Simulation summary

PtCo$_{3}$Mo$_{2}$ in #187 was studied in DFT (PBEsol), where its bulk modulus equals 254 GPa.
Within DFT (PBEsol), CuMo$_{4}$ in #87 is found to have a bulk modulus of 246 GPa.